Calculated properties

Ru(0001) (clean surface), surface Ru atom (bonded to 9 Ru, and to 2 C of the adsorbate; level with the adsorbate-free surface's top heavy atom; one of 2 alike) beside the adsorbed product of the step Ru(EtCp)2 → C14H17Ru* + H* (Ru(EtCp)2 dissociates at a C-H bond of an ethyl's CH3), coverage 0.99 per nm²; r2SCAN+rVV10 (remark: the product may have lower forms); smallest bond length d(Ru–Ru) 2.58 Å; d_max(Ru–Ru) 2.77 Å; minimum substrate–adsorbate bond length d(Ru–C) 2.37 Å; length of the longest ruthenium–carbon bond to the adsorbed species 2.62 Å